Simulation summary

When an O atom (bonded to 1 In, 2 Ga and 1 Zn; 3.93 Å from the defect) at an O vacancy holding two H (charge +2; as one H on metal and a hydroxyl; the missing O was bonded to 2 In and 1 Zn; nearest metals In at 2.1 Å, In at 2.1 Å, Zn at 2.6 Å, Zn at 3.6 Å and Zn at 3.6 Å) in low-density non-crystalline InGaZnO4 (mass density 5.53 g/cm³) is calculated with HSE06 on r2SCAN geometries (remark: such values missed their lab check; a learned potential made the glass), the ¹⁷O quadrupole coupling constant (C_Q) is 4.08 MHz.